DFT results

According to DFT-LDA, a Sn dopant on a Sc site (Sn(Sc)) in ScTe (P6_3/mmc, #194) (with 6.25% tin) has a near-Fermi-level density of states (DOS, window half-width ≈ 0.4 eV) of 0.572 states/eV per atom.
According to HISS, YPd4Al3 (R-3m, #166) has a near-Fermi-level density of states (DOS, window half-width ≈ 0.4 eV) of 0.325 states/eV per atom.
According to GGA-PBEsol, a neutral Ti vacancy (11-fold site) in Ti6CoS2 (P31m) (27-atom cell) has a near-Fermi-level density of states (DOS, window half-width ≈ 0.4 eV) of 0.840 states/eV per atom.
At the AM05 level, the neutral C self-interstitial (C(i)) in Hf4BC3 (Pm-3m, #221) (supercell of 32 atoms) shows a near-Fermi-level density of states (DOS, window half-width ≈ 0.4 eV) of 0.217 states/eV per atom.
According to GGA-PBEsol, a neutral Pd vacancy (V(Pd)) (next to 10 Pd and 2 Pt) in PtPd8 (I4/mmm, #139) (supercell of 27 atoms) has a near-Fermi-level density of states (DOS, window half-width ≈ 0.4 eV) of 1.659 states/eV per atom.
According to HISS, Sn4Ge11Si (P3m1, #156) has a near-Fermi-level density of states (DOS, window half-width ≈ 0.4 eV) of 0.057 states/eV per atom.
At the rMS-RPBEl level, a Pb dopant on a Si site (Pb(Si)) (site 1 of 3) in Ba2MgZn3Si4 (P-4m2, #115) (with 25% lead) shows a near-Fermi-level density of states (DOS, window half-width ≈ 0.4 eV) of 0.195 states/eV per atom.
According to MS1, a Hf dopant on a Ti site (Hf(Ti)) in ReO3-type TiF3 (1/8 substitution) has a near-Fermi-level density of states (DOS, window half-width ≈ 0.4 eV) of 0.408 states/eV per atom, a spin polarization near EF of 100 %, a total spin moment ms of the cell of 8 μB and a largest on-site spin moment of 1.139 μB.
According to r2SCAN meta-GGA, a neutral In vacancy (V(In)) in Au4In (C2/m, #12) (supercell of 30 atoms) has a near-Fermi-level density of states (DOS, window half-width ≈ 0.4 eV) of 0.308 states/eV per atom.
According to MS1, a neutral Ga-on-Bi antisite (Ga(Bi)) in SrGaBi (Pnma, #62) (supercell of 24 atoms) has a near-Fermi-level density of states (DOS, window half-width ≈ 0.4 eV) of 0.289 states/eV per atom.
At the GGA-PBEsol level, Si substituting for Ge in Y4Ge2N (I4/mmm) (1 in 10) shows a near-Fermi-level density of states (DOS, window half-width ≈ 0.4 eV) of 0.600 states/eV per atom.
According to GGA-PBEsol, a Cd dopant on a Ti site (Cd(Ti)) in Ti2AlC MAX phase (P6_3/mmc, #194) (1/16 substitution) has a near-Fermi-level density of states (DOS, window half-width ≈ 0.4 eV) of 0.469 states/eV per atom.